Within DFT (r2SCAN), P at the fcc Cu Σ5 (310)[001] symmetric tilt GB (area per solute atom of 0.81 nm²) (remark: not checked against measurements) is found to have a ΔE_seg,FS from substitutional bulk Cu, solute in as-cleaved position, negative if bound of -1.36 eV.